Simulation summary

- RuPtNi₂Si₈ (space group P1̄): HSE06 DOS within ~0.4 eV of E_F 0.184 states/eV per atom
- WMo2Si6 (space group Fmmm), (010) surface, 7.8 Å film: WC work function φ 4.49 eV
- Ti4Nb3Pd (space group Pmmm), neutral Nb vacancy (site 2 of 2), 32-atom cell, from the pure elements: r²SCAN formation energy E_f 1.59 eV
- LaIrAl, (010) film, about 8 Å thick (on the ordered crystal's own axes), with Sb for the outermost Al: PBEsol average nearest-neighbor distance ⟨d_NN⟩ 2.677 Å, z_max − z_min of the atomic positions 6.909 Å, separation between a replacement atom and the closest atom in the rest of the thin film 2.639 Å
- GeSiC2 (space group Ama2): HSE06 DOS within ~0.2 eV of E_F 0.207 states/eV per atom
- ZrSn₄S₇Se₃ (space group P3m1), neutral selenium-on-tin antisite defect (Se_Sn) (site 1 of 4), supercell size: 45 atoms, reference: pure elements: HSE06+D3(BJ) (remark: doubtful: it includes the strain energy of another functional's geometry) formation energy E_f 2.90 eV
- La₃MnGaS₇ (space group P6₃): r2SCAN+rVV10 (remark: not the ground state) calculated band gap 1.38 eV
- MgCuAs (101̄0) surface (space group P6₃mc), film 7.1 angstroms in thickness: PBEsol γ_surf 1.16 J/m2
- HfZr₂TiN₄ (space group P3m1), scandium atom occupying a zirconium lattice site (Sc_Zr) (site 2 of 2), 1 out of 8: r²SCAN lattice constant a 3.113 Å, c-axis length 10.76 Å, mean distance between the dopant and its 6 nearest neighbours 2.263 Å, per-atom volume change ΔV/V_0 -0.406 %
- MgCd3Zn2Te4S2 (space group Cm): r²SCAN formation energy from the elements -0.71 eV/atom
- IrAg₈ (space group I4/mmm), neutral vacancy on the silver sublattice (V_Ag) (next to 10 Ag and 2 Ir), periodic cell with 27 atoms: r²SCAN mean outward displacement of first-shell atoms from the defect site -0.043 Å, maximum host-atom displacement Δr_max 0.165 Å
- Sr2MnGe2O7 (space group P-421m), S substituting for O (site 2 of 3), 1 in 28: PBEsol total magnetic moment per cell 20 μB, maximum local spin moment 4.051 μB
- HfCoNi₃Ga₃ (space group I2₁2₁2₁): r²SCAN average distance between Ni and its 14 nearest neighbours 2.720 Å
- ilmenite ZnSnO₃, rhenium atom occupying a zinc lattice site (Re_Zn), 1 out of 8: r²SCAN lattice constant a 5.341 Å, c-axis length 14.16 Å, mean distance between the dopant and its 6 nearest neighbours 2.043 Å, per-atom volume change ΔV/V_0 2.339 %
- TaSn₂ (0001) surface (space group P6₄22), film 14.8 angstroms in thickness: r2SCAN-L (remark: doubtful: it includes the strain energy of another functional's geometry) γ_surf 1.15 J/m2
- ZrSSe (space group Pmn21), neutral Se vacancy (site 2 of 2), 24-atom cell: r²SCAN (remark: doubtful: the moment doesn't fit the electron count, so bands are partly filled on this k-mesh) total magnetic moment per cell 1.758 μB, maximum local spin moment 0.304 μB
- Pt₃Ni (space group P6̄m2), neutral vacancy on the platinum sublattice (V_Pt) (next to 3 Ni and 9 Pt), 36-site supercell, μ_Pt at the Pt-rich limit: r²SCAN (remark: doubtful: the cells may be in different spin or electronic states, so their differences needn't come from the stated change) formation energy E_f 0.73 eV
- D019 Ni₃In: optB88-vdW magnetic moment per atom 0.11 μ_B/atom
- Ge₂Sb₂SeTe₄ (010) surface (space group Cm), film 11.8 angstroms in thickness: r²SCAN ionization energy 4.79 eV
- TaZn₇ (space group Fm3̄m), indium atom occupying a zinc lattice site (In_Zn) (next to 12 Zn), 1 out of 28: r²SCAN lattice constant a 7.835 Å, mean distance between the dopant and its 12 nearest neighbours 2.849 Å, per-atom volume change ΔV/V_0 1.635 %
- AgZnCdTlS₄ (space group I4̄): PBEsol formation energy from the elements -0.42 eV/atom
- Zn4HfSn3O12 (space group P-1): HSE06 calculated band gap 3.59 eV
- Cu3Au-type PtNi₃, palladium atom occupying a nickel lattice site (Pd_Ni), 1 out of 24: SevenNet-l3i5 (machine-learned potential) substitution energy 0.36 eV
- IrPt (space group P4/nmm), (100) surface, 6.8 Å film: r2SCAN+SOC DOS within ~0.2 eV of E_F 1.387 states/eV per atom
- Hf₄ZrC₂N₃ (space group C2/m): PET-OMAD-S (machine-learned potential) bulk elastic modulus 242 GPa
- Ir₂Cu₃ (101̄1) surface (space group R3̄m), film 6.9 angstroms in thickness: HISS calculated band gap 0.00 eV
- Zr3Mn3Ge2Si, (10-10) film, about 11 Å thick (on the ordered crystal's own axes): PBEsol magnetic moment per atom 0.73 μ_B/atom
- Cd₃Zn₃S₄Te₂ (space group Cm): HSE06 lattice constant a 15.40 Å, cell parameter along the b axis 4.157 Å, c-axis length 9.957 Å
- TaAlSi (space group P3212), (0001) surface, 13.5 Å film: MS-B86bl γ_surf 2.08 J/m2
- FrLiPo (space group P4/nmm): PET-MAD-S 1.6 (machine-learned potential) (remark: without LO-TO splitting) highest optical phonon frequency at Γ 292 cm⁻¹
- Ca₂Cu₃Ga (space group P6₃/mmc), neutral vacancy on the gallium sublattice (V_Ga), periodic cell with 36 atoms: HSE06 DOS within ~0.4 eV of E_F 0.369 states/eV per atom
- MgCdZnTe₃ (space group Imm2): PBEsol lowest q = 0 optical phonon frequency ν_opt (minus sign if imaginary) 36.20 cm⁻¹